Computed values

crystal, symmetry, system, theory, remark, result
rhombohedral Cd1 Pb3 Sn1 Te5, R3m, -, DFT-PBEsol, -, unit-cell edge length a 4.473 Å; cell length c 54.63 Å; ρ 7.843 g/cm³; nearest-neighbor distance averaged over all atoms 3.134 Å
monoclinic N6 V1 W1 Zr4, C2/m, -, r2SCAN+rVV10, not the ground state, density of electronic states g(E) within roughly 0.4 eV on either side of the Fermi level 0.275 states/eV per atom; spin polarization around the Fermi energy 24.86 %; maximum site-projected spin moment 1.979 Bohr magnetons
tetragonal ordered ZnS0.8Te0.2, I-4m2, -, DFT-HSE06, -, formation energy per atom -0.84 eV/atom
Ti2PdAl3, R-3m, -, DFT-r2SCAN, -, unit-cell edge length a 5.203 Å; cell length c 12.10 Å; ρ 4.971 g/cm³; nearest-neighbor distance averaged over all atoms 2.650 Å
orthorhombic ordered Si0.5Sn0.5, Amm2, -, DFT-PBEsol, -, unit-cell edge length a 4.221 Å; b-axis lattice constant 8.476 Å; cell length c 12.03 Å; ρ 4.532 g/cm³; nearest-neighbor distance averaged over all atoms 2.546 Å
tetragonal Na2 P1 S4 Tl1, I-42m, -, DFT-HSE06, -, calculated energy gap 3.70 eV
cubic Cu1 Ru7, Fm-3m, -, GFN1-xTB (tight binding), without LO-TO splitting, top zone-centre optical mode 157 cm^-1
ThCr2Si2-type SrRh2As2, -, +3.6% [001] uniaxial strain, OFR2, -, volume 19.8 Å³/atom
tetragonal Mo1 Ti1 Zr1, I4mm, -, DFT (LDA), -, density of electronic states g(E) within roughly 0.2 eV on either side of the Fermi level 1.532 states/eV per atom; mean carrier speed at the Fermi energy 2.418 10⁵ m/s
tetragonal In2 Ir1, I4/mcm, -, optB88-vdW, -, volume 20.8 Å³/atom
trigonal Ga1 H1 Na1 P1, P3m1, -, DD-RSH-CAM, -, calculated lowest direct band-gap energy E_dir 3.451 eV
tetragonal ordered Cd0.75Zn0.25Pt, I4/mmm, -, DFT-PBEsol, -, density of electronic states g(E) within roughly 0.2 eV on either side of the Fermi level 0.253 states/eV per atom; polycrystalline shear modulus in the Voigt-Reuss-Hill approximation 57.26 GPa; polycrystalline Young's modulus (Hill) 155.0 GPa; elastic stiffness c11 227.6 GPa; elastic stiffness c12 143.6 GPa; elastic stiffness c13 154.9 GPa